Relaxed structures from a DFT study of Si on Ga's site at the perfect screw dislocation in GaP (F-43m)

They can include metastable forms and reference structures, such as a clean host or a free molecule. Learned potentials proposed many of the starting structures, and made any amorphous part.

The defect in the dipole's cell (Ga287P288Si, net moment 1 μB), relaxed in r2SCAN:
576
Lattice="20.4179 -18.8984 1.9269 19.8643 18.8984 -1.9277 0 0 15.4207" pbc="T T T"
Ga 28.948 9.832 -0.938
P 13.309 8.989 -0.72
P 26.714 9.075 -0.714
Ga 13.305 6.63 -0.648
Ga 15.533 9.79 -0.574
Ga 24.451 13.033 -0.572
P 17.797 5.888 -0.484
P 24.48 5.949 -0.544
Ga 20.016 6.698 -0.469
P 20.007 9.058 -0.509
Ga 22.23 9.866 -0.546
P 15.533 12.149 -0.54
P 22.224 12.227 -0.487
Ga 17.751 12.959 -0.454
Ga 17.829 3.53 -0.343
P 17.732 15.317 -0.312
Ga 19.942 16.138 -0.283
Ga 39.149 0.384 0.024
P 19.87 18.492 -0.028
Ga 5.564 0.459 0.099
P 24.705 -3.515 0.371
Ga 13.577 -2.844 0.367
Ga 28.869 0.472 0.391
P 5.475 2.806 0.371
Ga 34.594 3.475 0.419
Ga 26.93 -2.706 0.452
P 32.379 2.636 0.596
Ga 7.7 3.557 0.608
Ga 11.35 -6.056 0.743
P 11.394 -3.737 0.663
P 7.701 5.928 0.71
P 29.227 -6.665 0.805
Ga 30.1 6.661 0.868
P 9.94 9.041 0.945
P 30.071 9.027 0.946
Ga 9.933 6.675 1.026
P 9.089 -6.707 1.075
Ga 31.447 -5.893 1.152
P 31.426 -3.505 1.232
P 27.823 5.925 1.186
Ga 12.18 9.785 1.164
Ga 25.586 9.882 1.24
P 12.239 2.679 1.293
Si 27.834 3.66 1.266
P 14.44 5.856 1.322
P 25.591 12.247 1.31
Ga 16.664 6.657 1.421
Ga 23.357 6.732 1.392
P 16.658 9.018 1.371
P 23.358 9.09 1.367
Ga 18.879 9.825 1.42
Ga 14.408 12.93 1.376
P 4.556 -3.502 1.521
Ga 33.668 -2.81 1.531
Ga 6.768 -2.664 1.453
P 10.303 -0.554 1.503
P 25.698 2.829 1.51
Ga 14.456 3.494 1.467
P 21.139 5.919 1.467
P 18.872 12.185 1.468
Ga 21.091 12.995 1.464
P 18.954 2.741 1.619
Ga 21.167 3.56 1.601
P 21.061 15.352 1.616
Ga 12.441 0.354 1.844
Ga 25.613 0.403 1.832
P 33.571 -0.459 1.883
P 16.822 -0.435 1.946
P 23.416 -0.361 1.912
Ga 2.197 0.421 1.928
Ga 19.027 0.387 1.893
Ga 35.795 0.357 1.949
P 6.687 -0.325 2.005
P 19.222 -16.157 2.205
Ga 21.437 -15.338 2.219
P 21.343 -3.539 2.2
Ga 16.886 -2.793 2.187
Ga 23.561 -2.72 2.236
P 19.151 -6.712 2.348
P 14.672 -3.609 2.314
P 35.732 2.708 2.301
Ga 4.361 3.586 2.311
P 21.416 -12.978 2.351
Ga 16.943 -12.246 2.397
Ga 23.639 -12.172 2.423
P 16.935 -9.883 2.446
Ga 19.161 -9.075 2.397
Ga 14.681 -5.969 2.443
Ga 21.374 -5.901 2.352
P 14.716 -13.053 2.494
P 23.638 -9.808 2.451
P 25.867 -6.636 2.506
P 28.127 -3.474 2.517
Ga 10.197 -2.802 2.499
Ga 25.864 -8.999 2.579
P 8.826 2.885 2.622
Ga 31.243 3.515 2.611
Ga 12.454 -9.121 2.654
P 12.456 -6.763 2.668
Ga 28.109 -5.853 2.678
P 31.228 5.877 2.74
Ga 8.745 0.564 2.896
Ga 28.84 0.581 2.917
Ga 28.951 9.85 2.923
P 11.08 5.87 3.02
P 32.604 -6.757 3.073
Ga 7.964 -5.864 3.061
P 28.936 2.948 3.101
Ga 11.079 3.499 3.118
P 13.303 9.01 3.138
P 26.713 9.09 3.133
P 7.988 -3.488 3.221
Ga 30.342 -2.784 3.219
Ga 13.309 6.647 3.209
Ga 26.691 6.733 3.167
P 24.472 5.954 3.318
P 20.005 9.051 3.346
Ga 15.531 9.796 3.282
Ga 22.227 9.86 3.311
P 15.527 12.156 3.316
Ga 24.448 13.025 3.277
P 34.82 -3.61 3.434
P 17.789 5.877 3.372
Ga 20.01 6.691 3.387
P 22.224 12.22 3.366
Ga 17.748 12.963 3.403
Ga 3.409 -2.725 3.506
P 15.592 2.702 3.454
P 22.301 2.778 3.539
Ga 17.815 3.516 3.513
Ga 24.513 3.603 3.451
P 17.724 15.322 3.547
Ga 37.03 -2.794 3.558
Ga 19.935 16.142 3.577
P 3.267 -0.379 3.836
P 20.142 -0.405 3.842
P 36.979 -0.436 3.813
P 26.802 -0.32 3.776
Ga 15.63 0.356 3.816
Ga 22.329 0.421 3.816
P 19.856 18.496 3.845
P 13.383 -0.46 3.918
Ga 5.447 0.427 3.919
Ga 32.587 0.352 3.919
Ga 39.178 0.386 3.856
P 22.564 -16.123 4.124
P 18.009 -3.581 4.127
Ga 20.221 -2.761 4.099
Ga 18.09 -15.379 4.165
P 24.697 -3.496 4.225
Ga 13.525 -2.81 4.221
P 5.487 2.797 4.228
P 18.068 -13.017 4.304
Ga 20.292 -12.206 4.288
P 20.284 -9.843 4.327
P 22.502 -6.672 4.304
Ga 18.032 -5.94 4.27
Ga 26.915 -2.671 4.3
P 30.435 -0.531 4.25
Ga 34.587 3.495 4.284
P 24.76 -12.954 4.357
Ga 15.818 -9.107 4.39
Ga 22.51 -9.035 4.362
P 15.812 -6.748 4.356
Ga 24.728 -5.862 4.391
Ga 13.602 -12.261 4.465
Ga 26.985 -12.165 4.527
P 13.593 -9.907 4.535
P 26.986 -9.808 4.53
P 11.279 -3.512 4.498
P 32.359 2.682 4.458
Ga 7.69 3.672 4.504
Ga 11.3 -5.907 4.591
P 7.684 6.002 4.579
Ga 29.223 -9.058 4.748
P 29.231 -6.698 4.664
Ga 30.078 6.683 4.729
P 9.943 9.046 4.803
P 30.081 9.045 4.798
P 9.081 -6.68 4.934
Ga 9.938 6.684 4.88
Ga 31.492 -6.044 4.992
Ga 12.182 9.785 5.044
P 31.533 -3.721 5.059
P 27.834 5.962 5.05
Ga 25.579 9.884 5.095
P 12.227 2.631 5.179
Ga 27.804 3.61 5.15
P 14.433 5.84 5.178
P 16.656 9.013 5.224
P 23.354 9.086 5.223
P 25.577 12.242 5.166
Ga 14.407 12.927 5.241
Ga 6.787 -2.699 5.282
Ga 14.449 3.471 5.333
P 21.134 5.919 5.324
Ga 16.659 6.65 5.277
Ga 23.35 6.728 5.26
Ga 18.88 9.823 5.275
P 18.875 12.185 5.321
Ga 21.097 12.998 5.318
P 4.563 -3.515 5.369
Ga 33.718 -2.843 5.376
P 25.604 2.806 5.382
Ga 8.717 0.523 5.515
P 18.954 2.742 5.469
Ga 21.17 3.561 5.454
P 21.072 15.358 5.467
P 33.774 -0.487 5.721
P 16.817 -0.441 5.743
Ga 19.012 0.386 5.72
Ga 25.661 0.45 5.661
P 6.579 -0.373 5.794
P 23.454 -0.367 5.761
Ga 2.196 0.42 5.816
Ga 35.928 0.359 5.795
Ga 12.354 0.319 5.914
Ga 16.879 -2.795 6.028
P 19.226 -16.159 6.057
Ga 21.44 -15.343 6.071
P 14.667 -3.612 6.138
P 21.342 -3.541 6.061
Ga 23.556 -2.719 6.099
P 35.746 2.702 6.146
P 21.418 -12.983 6.205
P 19.15 -6.712 6.208
Ga 21.373 -5.902 6.211
Ga 4.357 3.585 6.151
Ga 16.944 -12.241 6.256
Ga 23.64 -12.175 6.279
P 16.935 -9.879 6.307
P 23.633 -9.815 6.305
Ga 19.161 -9.073 6.255
Ga 14.683 -5.97 6.284
P 28.088 -3.518 6.342
P 14.717 -13.041 6.361
Ga 25.862 -9.024 6.429
P 25.854 -6.661 6.355
P 8.822 2.762 6.412
Ga 12.457 -9.11 6.478
P 12.454 -6.752 6.465
Ga 28.088 -5.882 6.523
Ga 31.178 3.503 6.514
Ga 10.197 -2.895 6.568
P 30.418 -0.562 6.55
P 31.207 5.873 6.593
Ga 28.946 9.843 6.78
Ga 7.945 -5.876 6.929
Ga 30.339 -2.896 6.868
P 10.291 -0.57 6.909
Ga 11.041 3.501 6.949
P 11.066 5.867 6.872
P 32.602 -6.761 6.973
P 28.948 2.788 7.015
Ga 26.691 6.762 6.992
P 13.308 8.988 6.996
P 26.703 9.109 6.991
P 7.949 -3.514 7.107
Ga 13.306 6.629 7.065
Ga 15.533 9.789 7.139
Ga 24.452 13.031 7.139
P 17.796 5.888 7.229
P 24.478 5.948 7.173
Ga 20.016 6.697 7.247
P 20.009 9.057 7.204
Ga 22.232 9.866 7.168
P 15.532 12.148 7.173
P 22.225 12.227 7.225
P 34.815 -3.614 7.312
P 15.619 2.709 7.316
Ga 24.489 3.588 7.315
Ga 17.751 12.958 7.258
Ga 37.023 -2.796 7.424
Ga 3.422 -2.717 7.356
P 22.277 2.776 7.405
Ga 17.83 3.53 7.368
P 17.731 15.316 7.401
Ga 19.941 16.137 7.429
P 26.687 -0.385 7.641
Ga 32.484 0.306 7.566
Ga 22.315 0.418 7.649
P 3.35 -0.368 7.699
P 20.111 -0.404 7.69
P 36.966 -0.443 7.714
Ga 15.792 0.366 7.669
Ga 39.158 0.384 7.736
P 19.869 18.491 7.687
P 13.641 -0.485 7.756
Ga 5.566 0.459 7.81
Ga 28.812 0.546 7.879
P 22.558 -16.122 7.984
Ga 18.095 -15.374 8.018
P 17.992 -3.576 7.981
Ga 20.206 -2.76 7.952
Ga 20.294 -12.208 8.141
Ga 18.022 -5.937 8.126
P 24.695 -3.519 8.078
Ga 13.578 -2.841 8.079
P 5.476 2.806 8.082
Ga 34.577 3.464 8.129
P 18.072 -13.016 8.158
P 24.761 -12.953 8.215
P 20.284 -9.848 8.181
Ga 15.807 -9.103 8.248
Ga 22.509 -9.041 8.218
P 15.798 -6.741 8.213
P 22.498 -6.681 8.16
Ga 24.724 -5.878 8.245
Ga 26.921 -2.713 8.169
Ga 13.579 -12.252 8.325
P 32.353 2.628 8.288
Ga 7.701 3.557 8.319
Ga 26.981 -12.148 8.411
P 13.573 -9.884 8.39
P 26.985 -9.794 8.398
P 11.396 -3.733 8.373
P 7.702 5.928 8.421
P 29.223 -6.684 8.515
Ga 11.352 -6.051 8.455
Ga 29.227 -9.049 8.606
Ga 30.08 6.687 8.584
Ga 9.933 6.675 8.738
P 9.939 9.041 8.659
P 30.084 9.05 8.657
P 9.09 -6.697 8.786
Ga 31.45 -5.925 8.843
P 31.439 -3.552 8.9
P 27.826 6.005 8.882
Ga 12.177 9.794 8.877
P 12.242 2.681 9.006
Ga 27.83 3.674 8.961
P 14.439 5.859 9.036
Ga 25.588 9.889 8.959
P 25.592 12.253 9.025
Ga 16.664 6.658 9.134
Ga 23.361 6.731 9.109
P 16.657 9.019 9.084
P 23.359 9.091 9.08
Ga 18.88 9.826 9.132
Ga 14.4 12.938 9.084
P 4.557 -3.503 9.232
Ga 33.668 -2.811 9.225
Ga 6.768 -2.663 9.164
P 10.304 -0.552 9.214
P 25.629 2.791 9.222
Ga 14.458 3.497 9.181
P 21.141 5.919 9.182
P 18.87 12.185 9.181
Ga 21.09 12.995 9.176
P 18.951 2.741 9.334
Ga 21.163 3.558 9.319
P 21.059 15.352 9.329
P 33.535 -0.464 9.548
Ga 25.582 0.415 9.532
P 23.399 -0.383 9.615
Ga 35.77 0.349 9.638
Ga 2.196 0.419 9.641
Ga 12.443 0.356 9.556
Ga 19.027 0.387 9.612
P 16.822 -0.434 9.661
P 6.688 -0.325 9.717
P 19.218 -16.158 9.916
Ga 21.435 -15.34 9.93
P 21.336 -3.549 9.91
Ga 16.887 -2.792 9.9
Ga 23.551 -2.731 9.949
P 14.674 -3.605 10.026
P 35.716 2.699 10.011
Ga 4.36 3.586 10.021
P 21.414 -12.98 10.063
Ga 16.935 -12.253 10.108
Ga 23.637 -12.175 10.134
Ga 19.157 -9.08 10.108
P 19.146 -6.718 10.059
Ga 21.369 -5.908 10.063
P 14.706 -13.062 10.204
P 16.931 -9.889 10.157
P 23.634 -9.812 10.161
P 25.862 -6.646 10.214
Ga 14.685 -5.964 10.155
P 28.123 -3.497 10.204
Ga 10.199 -2.799 10.211
Ga 25.86 -9.005 10.289
P 8.826 2.886 10.333
Ga 12.46 -9.108 10.366
P 12.462 -6.753 10.379
Ga 28.101 -5.862 10.382
Ga 28.905 0.553 10.429
Ga 31.213 3.49 10.353
P 31.222 5.863 10.438
Ga 8.745 0.565 10.607
Ga 28.952 9.854 10.633
P 11.079 5.874 10.732
P 32.595 -6.748 10.789
Ga 7.965 -5.86 10.774
Ga 30.35 -2.776 10.841
P 28.966 2.864 10.84
Ga 11.079 3.502 10.83
P 7.989 -3.485 10.933
Ga 13.307 6.654 10.922
Ga 26.71 6.736 10.857
P 13.299 9.021 10.852
P 26.715 9.096 10.857
P 24.486 5.946 11.026
Ga 15.528 9.803 10.993
Ga 22.229 9.861 11.022
P 15.52 12.163 11.027
Ga 24.45 13.022 10.994
P 34.806 -3.603 11.143
Ga 24.508 3.585 11.136
P 17.791 5.877 11.084
Ga 20.012 6.69 11.099
P 20.006 9.051 11.059
P 22.224 12.22 11.078
Ga 17.742 12.967 11.114
Ga 3.408 -2.728 11.219
P 15.595 2.703 11.168
Ga 17.818 3.517 11.229
Ga 37.018 -2.792 11.266
P 22.295 2.774 11.261
P 17.714 15.327 11.257
Ga 19.927 16.143 11.287
P 26.846 -0.319 11.421
P 3.267 -0.381 11.548
P 36.954 -0.436 11.515
Ga 15.632 0.357 11.53
Ga 22.347 0.416 11.53
P 13.385 -0.458 11.63
P 20.153 -0.407 11.558
Ga 32.516 0.304 11.614
Ga 5.447 0.427 11.63
Ga 39.159 0.384 11.564
P 19.846 18.497 11.552
P 30.392 -0.609 11.735
P 22.563 -16.124 11.835
P 18.011 -3.582 11.839
Ga 20.223 -2.763 11.811
Ga 18.077 -15.385 11.875
P 24.709 -3.496 11.929
Ga 13.527 -2.809 11.933
P 5.487 2.798 11.938
P 18.063 -13.022 12.014
Ga 20.288 -12.209 11.998
P 20.282 -9.846 12.037
P 22.503 -6.673 12.014
Ga 18.032 -5.942 11.981
Ga 26.932 -2.656 11.986
Ga 34.571 3.477 12.006
P 24.76 -12.953 12.067
Ga 15.816 -9.11 12.101
Ga 22.509 -9.036 12.073
P 15.812 -6.75 12.067
Ga 24.731 -5.86 12.099
Ga 13.591 -12.27 12.175
Ga 26.985 -12.163 12.238
P 13.593 -9.913 12.243
P 26.986 -9.805 12.24
P 11.28 -3.509 12.209
P 32.35 2.653 12.182
Ga 7.69 3.675 12.215
Ga 11.302 -5.904 12.303
P 7.685 6.005 12.29
P 29.232 -6.688 12.373
Ga 30.082 6.67 12.424
Ga 29.222 -9.048 12.459
P 30.082 9.035 12.504
P 9.941 9.055 12.514
P 9.083 -6.676 12.647
Ga 9.937 6.691 12.591
Ga 31.486 -6.004 12.709
P 27.851 5.916 12.745
P 31.506 -3.684 12.762
Ga 12.177 9.804 12.759
Ga 25.584 9.875 12.812
P 12.227 2.631 12.89
Ga 27.844 3.547 12.861
P 14.433 5.841 12.887
P 16.655 9.016 12.932
P 23.356 9.085 12.934
P 25.579 12.236 12.885
Ga 6.787 -2.7 12.993
Ga 14.448 3.472 13.043
P 21.14 5.918 13.035
Ga 16.658 6.652 12.987
Ga 23.357 6.727 12.953
Ga 18.879 9.826 12.983
P 18.873 12.187 13.029
Ga 14.402 12.937 12.955
Ga 21.095 12.999 13.027
P 4.564 -3.517 13.083
Ga 33.694 -2.83 13.087
P 25.625 2.795 13.074
Ga 8.717 0.523 13.225
P 18.962 2.741 13.187
Ga 21.179 3.559 13.17
P 21.069 15.36 13.175
Ga 25.736 0.442 13.343
P 33.731 -0.481 13.444
Ga 19.02 0.385 13.433
P 6.579 -0.374 13.504
P 16.823 -0.441 13.455
P 23.506 -0.367 13.469
Ga 35.891 0.347 13.503
Ga 2.189 0.42 13.525
Ga 12.352 0.319 13.625
Ga 16.881 -2.795 13.739
P 19.22 -16.16 13.765
Ga 21.436 -15.344 13.78
P 14.669 -3.613 13.849
P 21.352 -3.539 13.771
Ga 23.571 -2.719 13.803
P 21.417 -12.983 13.915
P 19.153 -6.712 13.919
Ga 21.377 -5.901 13.92
P 35.749 2.697 13.86
Ga 4.357 3.586 13.861
Ga 16.938 -12.247 13.966
Ga 23.641 -12.173 13.989
P 16.934 -9.883 14.018
P 23.636 -9.812 14.015
Ga 19.16 -9.074 13.966
Ga 14.683 -5.972 13.994
P 28.106 -3.487 14.047
P 14.711 -13.053 14.069
Ga 25.865 -9.014 14.139
P 25.863 -6.65 14.065
P 8.821 2.762 14.122
Ga 12.457 -9.115 14.185
P 12.454 -6.755 14.174
Ga 28.096 -5.852 14.228
Ga 31.193 3.494 14.248
Ga 10.197 -2.896 14.278
P 31.207 5.862 14.296
P 30.454 -0.475 14.447
Ga 7.945 -5.878 14.641
Ga 30.35 -2.8 14.593
P 10.29 -0.571 14.62
P 11.066 5.868 14.58
P 32.592 -6.737 14.693
Ga 11.04 3.502 14.658
Ga 26.702 6.718 14.673
P 7.949 -3.515 14.819
P 28.906 2.762 14.867
P 34.802 -3.605 15.025
P 15.618 2.708 15.025
Ga 24.523 3.596 14.993
Ga 37.012 -2.793 15.138
Ga 3.42 -2.716 15.066
P 22.31 2.777 15.122
Ga 22.345 0.417 15.348
P 3.348 -0.367 15.406
P 20.133 -0.4 15.398
P 26.734 -0.378 15.381
P 36.953 -0.439 15.423
Ga 32.469 0.288 15.361
Ga 15.791 0.365 15.377
P 13.64 -0.487 15.465
P 22.558 -16.121 15.692
Ga 18.094 -15.376 15.729
P 17.998 -3.574 15.691
Ga 20.214 -2.756 15.66
Ga 18.024 -5.935 15.835
P 18.073 -13.016 15.868
P 24.762 -12.951 15.925
Ga 20.294 -12.207 15.851
P 20.286 -9.846 15.892
Ga 22.511 -9.039 15.928
P 15.799 -6.742 15.923
P 22.503 -6.678 15.87
Ga 13.586 -12.258 16.032
Ga 15.806 -9.105 15.958
Ga 24.729 -5.874 15.955
Ga 26.982 -12.143 16.121
P 13.571 -9.889 16.099
P 26.988 -9.787 16.108
Ga 29.229 -9.035 16.317
